{"compound": "clean molybdenum (110) surface", "system": "reaction MoO2Cl2 → MoOCl2* + O* at a full inhibitor layer of N,N-dimethylaniline (bound by PhNMe2 → C8H10N* + ½ H2; 2.0 per nm²), 1.54 nm² cell", "method": "rev-vdW-DF2//r²SCAN+rVV10", "remark": "not checked against measurements", "reaction energy from the separated reactants to the adsorbed products [eV]": -2.16}
{"compound": "reaction RuCp2* + H* → Ru(Cp)* + CpH* on Ru(0001)", "method": "RPBE//rev-vdW-DF2", "remark": "this method puts whole depositions too far uphill", "reaction energy at infinite separation of the adsorbed species [eV]": -1.24}